DFT results

1. InGaO3 (space group #194), temperature: 300, mass of: Ga, mass: 27.0: Boltzmann equation in PET-MAD, on a structure that the potential relaxed and DFT didn't, with Ga's mass set to 27 orientationally averaged κ_ph at T = 300 K from the BTE with a machine-learned force field and an artificial mass for one element 22.21 W/m·K, maximum directional κ_lat at T = 300 K from the phonon BTE with an ML potential and an artificial mass for one element 23.61 W/m·K, lattice thermal conductivity along the least conductive direction at 300 K (BTE, machine-learned potential, atomic mass of one element changed) 19.41 W/m·K, ratio of κ_ph along the most conductive direction to that along the least conductive at 300 K with one element assigned a different mass (Boltzmann transport, ML force field) 1.22, isotopically pure κ_lat at 300 K (orientational average, phonon BTE, machine-learned force field, mass substitution on one element) 22.31 W/m·K, mean relative phonon linewidth at 300 K (BTE, machine-learning potential, one element's mass changed) 1.30 %
2. GeSb2O5 (space group #36): DFT-HSE06 heat of formation -1.4 eV atom⁻¹
3. alpha-V2O5, (001) surface: r2SCAN+rVV10 surface energy 0.3 J/m2
4. FeAl3Si2 (space group #108): DFT-r2SCAN bulk modulus B_0 127 GPa
5. Ga2BP3O12 (space group #176): r2SCANh total magnetic moment per atom 0.0 μB/atom
6. Tb5GeTe4 (space group I4/m): r2SCAN+rVV10 mass density 8.03 g/cm3, energy above the lowest-energy combination of other phases 14 meV per atom, electronic DOS g(E_F) 0.44 per eV per atom
7. Mg5ZnO6 (space group #12): r2SCAN+U atomic volume 9 Å^3/atom
8. SrBi2Te4 (space group #166), temperature: 600, bands: hse06, carriers: electrons, doping: 19: r2SCAN's bands fitted to HSE06's (without spin-orbit coupling) E_g (HSE06) of the input bands 1.00 eV
9. RbH2I3O9 (space group P1), element: O, site: O18: BSE on r2SCAN E_CBM − E_peak for the first O K-edge XANES peak (BSE) 2.3 eV, X-ray linear dichroism (XLD) at the oxygen K edge 7.49 Mb
10. LaAsO4 (space group #141), temperature: 300: DFT-r2SCAN largest eigenvalue of κ_lat (r2SCAN, phonon BTE, T = 300 K) 11.66 W/m·K, isotope-pure κ_ph at T = 300 K, averaged over directions (BTE, r2SCAN) 9.22 W/m·K, Γ_4ph/Γ_total of heat-carrying phonons at 300 K (r2SCAN, BTE) 6.3 %, Λ at κ_cum/κ_L = 0.5 (r2SCAN phonon BTE, 300 K) 33.7 nm, lattice thermal conductivity κ_a at 300 K from r2SCAN BTE calculations 7.99 W/m·K, BTE-calculated b-direction phonon thermal conductivity κ_ph at 300 K in r2SCAN 7.99 W/m·K
11. PbSi3 (space group #115): r2SCAN+rVV10 modulus of rigidity (G) 43 GPa, elastic modulus 108 GPa
12. Li2Tl2GeTe4 (space group Fmm2): phonons at Γ and the response to a field (r2SCAN+rVV10) static relative permittivity supplied to AMSET 25.8, effective polar-mode energy E_po 9 meV
13. P2H (space group #12): r2SCAN+rVV10 bulk modulus B_0 22 GPa
14. La3Pt8Ga3 (space group #12), gap: HSE06, wavelength: 193, period: 100, width: 30, height: 150: r2SCAN, with independent particles film n at 193 nm 1.56, thin-film extinction coefficient (k) at λ = 193 nm 1.82
15. NbBr2Cl2 (space group #71): strained cells' stresses (r2SCAN+rVV10) longitudinal elastic constant supplied to AMSET 33 GPa
16. Pb4SnTe5 (space group R-3m): DFT-HSE06 computed lowest direct bandgap 0.92 eV [expt.: Pb0.8Sn0.2Te (alloy, Fm-3m): band gap = 0.21 eV (300 K, p-type, electrolyte contact, near-surface region, capacitance-voltage extrapolation)]
17. AlSb(BO3)2 (space group R-3): DFT-r2SCAN heat of formation -2.4 eV atom⁻¹
18. CaMg2N2 (space group #164): DFT-r2SCAN lattice thermal conductivity κ_a at 300 K from r2SCAN BTE calculations 16.29 W/m·K, BTE-calculated b-direction phonon thermal conductivity κ_ph at 300 K in r2SCAN 16.29 W/m·K, c-axis lattice thermal conductivity at 300 K from the Boltzmann transport equation with r2SCAN 12.82 W/m·K, Λ at κ_cum/κ_L = 0.5 (r2SCAN phonon BTE, 300 K) 25.9 nm, isotope-pure κ_ph at T = 300 K, averaged over directions (BTE, r2SCAN) 15.56 W/m·K, Γ_4ph/Γ_total of heat-carrying phonons at 300 K (r2SCAN, BTE) 6.7 %
19. chalcopyrite CdSnP2: DFT-r2SCAN bulk modulus B_0 65 GPa
20. BaZnV2O7 (space group #14): r2SCAN+U modulus of rigidity (G) 22 GPa, elastic modulus 59 GPa
21. Zr3N (space group R-3c): DFT-r2SCAN mass density 6.55 g/cm3, energy above the lowest-energy combination of other phases 13 meV per atom, cohesive energy per atom 6.48 eV atom⁻¹, electronic DOS g(E_F) 0.78 per eV per atom
22. Cu5Au4Al (space group #2): r2SCAN, from the Fermi surface average plasma frequency 7.32 eV
23. CaMgS2 (space group #166): DFT-r2SCAN total magnetic moment per atom 0.0 μB/atom
24. CuSnIrS4 (space group #74): r2SCAN+rVV10 atomic volume 19 Å^3/atom